{"compound": "methyl-terminated amorphous SiO₂ with residual OH (2.8 Si-CH₃ and 1.4 OH per nm²), a model of SiOCH", "system": "reaction OH* + OctPO3H2 → C8H18O3P* + H2O (OctPO3H2 = octylphosphonic acid), 2.90 nm² supercell", "method": "HSE06-D3(BJ)//r²SCAN+rVV10", "remark": "r2SCAN+rVV10 missed its lab check on barriers; one patch of a glass that a learned potential made; the slab may have a lower form", "activation barrier from the adsorbed state [eV]": 0.86, "E_TS − E(separated reactants) [eV]": -0.75}
{"compound": "amorphous Si3N4 with 4.3 F and 4.3 NH per nm²", "system": "etch step (*N)2SiF2 + HF(g) + HF(g) → (*N)SiF3 + *NH + HF(g) (HF breaking the Si-N back bond, with a second HF as the proton's relay; once the site has reacted with 1 HF), at the Si that starts bonded to F at 1.58, F at 1.58, N at 1.72 and N at 1.74 Å, whose 1.72 Å bond breaks, 1.16 nm² cell", "method": "rev-vdW-DF2//r²SCAN+rVV10", "remark": "r2SCAN+rVV10 missed its lab check on barriers; its edge-sharing tetrahedra may be unusually reactive; one patch of a glass that a learned potential made; one site of one small amorphous model; the saddle covers only part of the step; the surface is metastable, as it has a lower form", "activation energy from the adsorbed state [eV]": 0.73, "relative TS energy (separated reactants = 0) [eV]": -0.20, "activation energy of the reverse reaction starting from the adsorbed products [eV]": 1.43}
{"compound": "OH-terminated α-Al₂O₃(0001) with a bridging-OH coverage of 15.3 per nm²", "system": "reaction O-H* + Mo(NtBu)2(NMe2)2 → O-Mo(NtBu)2(NMe2)* + HNMe2 (first ligand exchange), 1.37 nm² surface cell", "method": "r²SCAN+rVV10", "remark": "this method missed its lab check on barriers", "activation energy from the adsorbed state [eV]": 0.76, "saddle-point energy relative to the separated reactants [eV]": -0.27}
{"compound": "(2×1)-reconstructed Si(100) surface with each dimer atom capped by a single Cl", "system": "etch step (*O)(*Si)(*SiCl)SiCl + HCl(g) → (*Si)(*SiCl)SiCl2···*OH (HCl adding across the Si-O back bond; O inserted in one of its back bonds), 1.18 nm² surface cell", "method": "HSE06-D3(BJ)//r²SCAN+rVV10 with a ωB97M-V cluster correction", "remark": "r2SCAN+rVV10 missed its lab check on barriers", "activation energy from the adsorbed state [eV]": 1.31, "relative TS energy (separated reactants = 0) [eV]": 1.17, "backward activation energy E_a,b [eV]": 0.03, "largest energy rise from any state to a later one on the reaction profile (overall barrier) [eV]": 1.31}
{"compound": "otherwise unpassivated Si(001)-(2×1) with Ge in the topmost layer", "system": "reaction AsH2* → AsH* + H* (decomposition of an adsorbed fragment; the group's H moves to a surface Ge atom that is three or more bonds from its site, and its As atom bonds to a surface Ge atom that is two bonds from its site) at the two atoms of one dimer (Ge-AsH2 and Ge-H), 2.36 nm² surface cell", "method": "HSE06-D3(BJ)//r²SCAN+rVV10", "remark": "r2SCAN+rVV10 missed its lab check on barriers; a lower path may exist; other bonds change too; the saddle covers only part of the step", "activation energy barrier (E_a) [eV]": 2.18}